Task: estimate the r²SCAN result for interstitial Cu in silicon carbodiimide nitride (No. 41) (remark: the spin is unsure; a lower state may be missing).
Answer: on-site magnetic moment of Cu in the -2 charge state, integrated over the PAW sphere 0.18 μB